Simulation summary

| crystal | symmetry | case | theory | remark | result |
|---|---|---|---|---|---|
| Cs4 Ir1 O2 S2 | P-1, No. 2 | - | DFT-r2SCAN | - | transverse elastic wave velocity in the polycrystal 1.181 km/s; θ_D from the mean sound velocity 127.0 K |
| Ag4 Au1 Ba5 | P4/mmm, No. 123 | (110)-oriented surface, 5.6-Å-thick slab | DFT-PBEsol | doubtful | density of states within about 0.2 eV of the Fermi energy 0.812 states/eV per atom |
| Rh1 Ru4 | P-3m1, No. 164 | (10-11)-oriented surface, 9.3-Å-thick slab | HISS | doubtful: it includes the strain energy of another functional's geometry | E_surf 3.41 J m⁻² |
| Ag3 Hf1 S4 | P-43m, No. 215 | Zr_Hf, substitution level 1/4 | DFT-PBEsol | - | density of states within about 0.4 eV of the Fermi energy 0.706 states/eV per atom |
| Cu1 Ge2 La2 Pd1 | P-6m2, No. 187 | Pd_i⁰, 24-site supercell | SG4 | - | density of states within about 0.4 eV of the Fermi energy 0.588 states/eV per atom |
| N3 Ru1 Ta2 | P-62m, No. 189 | - | HSE12 | - | density of states within about 0.2 eV of the Fermi energy 0.234 states/eV per atom |
| NiCu3Al3 | R3m | (11-20) surface, 6.7 Å film | SevenNet-0 (machine-learned potential) | - | E_surf 1.22 J m⁻² |
| As2 Cu1 Y2 | P6_3/mmc, No. 194 | (11-20)-oriented surface, 6.1-Å-thick slab | DFT-r2SCAN | - | density of states within about 0.2 eV of the Fermi energy 0.443 states/eV per atom |
| BaZn2Si2 | I4/mmm | (100) surface, 6.7 Å film | DFT (LDA) | doubtful: it includes the strain energy of another functional's geometry | E_surf 1.03 J m⁻² |
| Zr4Al | I4/m | (110) surface, 19.8 Å film | DFT-HSE06 | - | computed E_gap 0.00 eV |
| BaMn2Ge2 | I4/mmm | (100) surface, 4.0 Å film | DFT-HSE06 | - | computed E_gap 0.00 eV |
| In1 O3 Si1 | P-31m, No. 162 | - | r2SCAN+D4 | - | CBM effective mass 0.37 m_e |
| Ca2 Cu3 O5 | Cmmm, No. 65 | (100)-oriented surface, 3.8-Å-thick slab | DFT-HSE06 | - | computed E_gap 0.00 eV |
| ordered Sn0.5Si1.5GeC | P3m1, No. 156 | (11-20)-oriented surface, 9.0-Å-thick slab | DFT-PBEsol | - | electron affinity 4.62 eV |
| AlB3N2P2 | Cm | sheet, 2 layers | HSE06+D3 | - | mean nearest-neighbour (NN) spacing 1.606 Å; separation of the outermost nuclei along the surface normal 9.707 Å; mean interlayer distance 6.327 Å |
| ordered SnS0.75Se0.75Te0.5 | Pm, No. 6 | - | r2SCAN+rVV10 | - | cell parameter a 6.624 Å; cell parameter along the b axis 3.825 Å; lattice parameter c 12.61 Å; crystallographic density D_x 5.527 g/cc; mean nearest-neighbour (NN) spacing 2.690 Å; lattice angle β of the conventional cell 90.30 ° |
| Rb2K2OBr2 | I4/mmm | neutral K interstitial, 35-atom cell | mTASK | - | max. atomic spin moment m_s 0.013 μB |
| Ge4 Ir1 La2 Ni3 | P4mm, No. 99 | Ge_Ni⁰ (5-fold site), 30-atom cell, chemical potentials of the pure elements | PET-OMat-S (machine-learned potential) | - | E_form 0.55 eV |
| Ba1 Pd1 Sn3 | I4mm, No. 107 | Pd_Sn⁰ (8-fold site), 25-site supercell | DFT-HSE06 | - | density of states within about 0.4 eV of the Fermi energy 0.342 states/eV per atom |
| CaYRh2 | P4/mmm | (110) surface, 4.8 Å film | DFT-HSE06 | - | WF 3.10 eV |
| Ga4 Ge1 Sb2 Te1 | I-42m, No. 121 | - | r2SCAN+SOC | doubtful: the gap is so narrow that the bands may be inverted | CBM effective mass 0.02 m_e |
| Ca1 Ni4 O8 | R-3m, No. 166 | Sb_Ni (site 2 of 2), substitution level 1/8 | PBEsol+DMFT | - | largest lasting magnetic moment of any d shell in the paramagnetic regime 1.809 μB; largest instantaneous d-shell magnetic moment 1.863 μB |
| Ga2SSeTe | Cc | Br substituting for Se, 1 in 6 | revTPSS | - | computed widest DOS gap near the Fermi level E_F 1.176 eV; computed energy separation between the highest filled and lowest empty states 0.000 eV |
| C4 Nb4 Ti1 W1 | P-1, No. 2 | - | DFT-PBEsol | - | density of states within about 0.4 eV of the Fermi energy 0.413 states/eV per atom |
| Ge1 La2 Rh3 | P6_3/mmc, No. 194 | Al_Ge, substitution level 1/6 | DFT-PBEsol | - | substitution energy E_sub -0.02 eV |
| Ba1 Ge1 Pd2 | R-3m, No. 166 | - | PET-OMAD-S (machine-learned potential) | - | single-crystal elastic constant C44 12.80 GPa; Poisson's ratio (Hill) 0.350; polycrystalline longitudinal sound velocity 3.453 km/s; transverse elastic wave velocity in the polycrystal 1.658 km/s; θ_D from the mean sound velocity 195.9 K |
| LiInSi2O6 clinopyroxene | - | Pb_In, substitution level 1/4 | PET-OMat-S+D3(BJ) (machine-learned potential) | - | substitution energy E_sub 2.55 eV |
| Sn1 Te3 | P4/nmm, No. 129 | (100)-oriented surface, 11.0-Å-thick slab | DFT-r2SCAN | - | E_surf 0.26 J m⁻² |
| B20 CoSi | - | Au_Si, substitution level 1/16 | PBEsol+SOC | doubtful | net spin magnetisation per cell 1 μB |
| Ir3 Zn7 | C2/m, No. 12 | - | DFT-PBEsol | - | θ_D from the mean sound velocity 324.7 K |
| Al6 Cu1 Ni3 | Amm2, No. 38 | - | HISS | - | volume per atom 12.7 A^3/atom |
| Hf1 O7 Si2 V1 | C2, No. 5 | He_i⁰, 33-atom cell, chemical potentials of the pure elements | DFT-HSE06 | - | E_form 0.67 eV |